DFT results

Mn migration by the interstitial mechanism in WN (Pm-3m) was studied in PBEsol on r²SCAN geometries, where its transition-state manganese magnetic moment equals 0.91 μ_B. Within PBEsol, the Mn solute atom at the (100) surface of copper (Fm-3m, No. 225) (unreconstructed, with the step along [011], on the vicinal (9 -1 1) surface with terraces 11.4 Å wide, one Mn per 7.6 Å of step, with Mn in place of a top-layer Cu atom at the step's foot) is found to have a magnetic moment on the Mn atom of 3.8 μ_B.